First-principles data

Crystal, Case, Theory, Remark, Result
vapor-phase W(CO)5(OH2) splitting into neutral W(CO)5 and H2O fragments, -, ωB97M-V//ωB97X-D3(BJ), not checked against measurements, bond dissociation energy at 0 K 0.90 eV
gaseous BCl3(NMe3)⁺, "doublet, in loosely held pieces, cation of: trichloro(trimethylamine)boron", ωB97X-D3(BJ), -, shortest B-Cl distance 1.714 Å; B-N distance 4.285 Å
"gas-to-solid reaction forming one TiSi2(s) from TiI4(g) and 4 SiH2Cl2(g), with 2 SiI2(g) and 8 HCl(g) as by-products", -, ωB97M-V with measured sublimation enthalpies and rev-vdW-DF2's formation energy of the solid, this method missed its lab check, reaction enthalpy at 298 K 7.77 eV
sublimation Al2(C7H10NO)2(Me)4(s) → Al2(C7H10NO)2(Me)4(g) (C7H10NO has SMILES [O-]N=C1CC2CCC1C2), "molecular solid crystallizing in C2/c, primitive cell containing 2 formula units", PBE0-D4//rev-vdW-DF2, the same calculation in rev-vdW-DF2 missed its lab check on differences between like compounds, static sublimation energy (no vibrations) 132.5 kJ/mol; sublimation enthalpy at 298 K (estimated as the static energy minus 2RT) 127.6 kJ/mol; D4 dispersion part of the static sublimation energy 143.1 kJ/mol
"initially bare wurtzite ZnO(10-10), after replacing 3.0 O per nm² by 2 F each", 1.34 nm² cell, r2SCAN+rVV10, -, highest occupied level of the slab (relative to vacuum) -6.82 eV; lowest unoccupied level of the slab (relative to vacuum) -5.52 eV
one Al atom on free-standing monolayer GaSe with one Se vacancy in the upper face, at its deepest site, r2SCAN+rVV10, a lower state that displaces an atom of the sheet isn't counted, height above the sheet's mid-plane 0.44 Å; Bader charge of Al 1.68 e; Hirshfeld moment of Al 0.18 μB; net spin moment 1 μB; shortest Al-Ga distance 2.42 Å; shortest Al-Se distance 2.54 Å
amorphous HfO2 with 6.7 F/nm², "reaction Hf* + 4 F* + 2 HI(g) → Hf vacancy + HfF2I2(g) + 2 HF(g) at a top Hf atom (originally bonded to 5 F and 1 O), 1.19 nm² surface cell", ωB97M-V//r2SCAN+rVV10, "r2SCAN+rVV10 missed its lab check on which materials etch; one patch of a glass that a learned potential made; the surface is metastable, as it has a lower form", overall reaction energy per atom removed 5.15 eV
CH2CH adsorbed on the Si-terminated TaSi2(10-12) surface, -, rev-vdW-DF2, -, shortest bond from adsorbate C to surface Si 1.83 Å; shortest bond from adsorbate C to surface Ta 2.28 Å; longest C-H bond length within the adsorbate 1.11 Å; C-C bond length within the adsorbate 1.48 Å